Simulation summary

Formula  Symmetry  System  Theory  Remark  Electron affinity [eV]  experimental value
pyrite-type GeO2  -  (001) surface, 9.5 Å thin film  DFT-PBE  -  5.5  -
MgZnTe2  P3m1  (11-20) surface, 8.8 Å film  DFT-r2SCAN  -  3.1  -
ZnSiO3  C2/m  (100) surface, 11.8 Å film  HSE06@PBE  -  4.7  -
zinc-blende AlP  F-43m  (110) surface, 11.7 Å film  MS2  -  4.4  -
trigonal WSSe  P-3m1  two-dimensional structure, 1 layer thick  PBE+D3(BJ)  doubtful  4.0  -
trigonal HfOTe  P3m1  (11-20) surface, 3.5 Å thin film  DFT-r2SCAN  -  3.7  -
trigonal In3P2As  P3m1  (11-20) surface, 8.3 Å thin film  HSE06@PBE  -  3.7  -
C  Fd-3m  (111) surface, 18.6 Å film, hydrogen-capped  DFT-PBE  -  0.9  -
Sb3GaSe4Te2  -  sheet  PBE+D3(BJ)  doubtful  4.6  -
CaMg2Sb2  P-3m1  (0001) surface, 22.4 Å film  DFT-PBE  -  2.4  -
rhombohedral Sb2Te3  R-3m  two-dimensional structure, 1 layer thick  r2SCAN+D3(BJ)  -  4.1  -
trigonal ZnCdMgTe3  P3m1  (11-20) surface, 4.5 Å thin film  HSE06@PBE  -  3.0  -
WMoSe4  Cm  sheet, 1 layer  HSE06@PBE  -  3.4  -
Si3H  -  sheet, with Cl for the outermost H  TPSS  -  4.8  -
CsRbH2  R-3m  (11-20) surface, 10.7 Å film  revTPSS  -  0.7  -
wurtzite ZnO  P63mc  (10-10) surface, 8.4 Å film  PBE+D3(BJ)+U  -  4.6  electron affinity = 4.6 eV (single crystal, (10-10) face, sputtered and annealed, extrapolated to time zero after annealing, ARUPS)